Calculated properties

orthorhombic lanthanum gallate, wavelength: 193, thickness: 2000, diameter: 50, bias: 3, gap: HSE06, bands: semilocal / a photodiode's simulation (drift-diffusion, with HSE06's gap and AMSET on r²SCAN's bands) / photodiode bandwidth 4.82 GHz / quantum efficiency at 193 nm 100 % / bandwidth-efficiency product 4.82 GHz / saturation current density 893.9 A/cm²
HfSF (space group P213, no. 198) / r2SCAN / energy of formation -2.31 eV/atom